Computed values

Compound, Case, Theory, Remark, Result
the reaction Ta(CH3)3Cl2(g) + 4 [Al(CH3)2Cl]2(g) → Al3Ta(s) + 5 Al(CH3)Cl2(g) + 14 CH3(g), -, RPBE//rev-vdW-DF2, "this method missed its lab check, putting depositions too far uphill", ΔE_rxn (electronic) 25.53 eV; reaction free energy at 200 °C with each gas at 1 bar 14.25 eV; reaction free energy at 300 °C with each gas at 1 bar 12.22 eV; reaction free energy at 400 °C with each gas at 1 bar 10.22 eV
gaseous SnF(dmamp), name: (1-dimethylamino-2-methyl-2-propoxo)fluorotin, ωB97M-V without VV10//ωB97X-D3(BJ), -, dipole moment μ 4.54 D
amorphous Ga2O3, "Ga atom (bonded to 4 O; 2.63 Å from the defect) at an O vacancy holding two H (charge +2; as one H on metal and a hydroxyl; the missing O was bonded to 4 Ga; nearest metals Ga at 1.8 Å, Ga at 2.1 Å, Ga at 2.2 Å, Ga at 2.4 Å and Ga at 3.3 Å)", DFT (r2SCAN), such values missed their lab check; a learned potential made the glass, ⁷¹Ga quadrupolar coupling constant C_Q 38.7 MHz; asymmetry ηQ of the quadrupole coupling tensor 0.24
fluorinated α-Al₂O₃ (0001) surface with an F coverage of 15.3 nm⁻², "reaction Al* + 3 F* + 2 HCl(g) → Al vacancy + AlFCl2(g) + 2 HF(g) at a top Al atom (originally bonded to 3 O and 3 F), 1.37 nm² surface cell", RPBE//r2SCAN+rVV10, r2SCAN+rVV10 missed its lab check on which materials etch, overall reaction energy per atom removed 2.85 eV